With RPBE, we obtain for As on the Si site at the Si-terminated NiSi₂(111)/Si-terminated 3C-SiC(111) coincidence interface (one impurity atom per 1.13 nm², near-coincidence match of 9:13 surface cells, in-plane rotation 13.9°, misfit accommodated by straining SiC 2.9% and 2.9%) (remark: not checked against measurements; an idealized interface, with no sites tried inside the SiC) a ΔE_seg for the lowest-energy segregation site, bulk NiSi₂ substitutional reference (negative = attractive) of -0.49 eV.
With r2SCAN, we obtain for Al substituting for Si at the coincidence interface of Si-terminated NiSi2(111) with O-terminated α-quartz SiO2(0001) (substituting on the most open Si site, one solute atom per 0.88 nm², matched at 7:4 surface cells, rotated by 19.1°, SiO2 strained by 2.4% and 2.4%) (remark: not checked against measurements; an idealized interface, with no sites tried inside the SiO2; the partner has distorted) an E_seg vs. substitutional solute in bulk NiSi₂ (E_seg < 0: segregation favored) of 0.67 eV.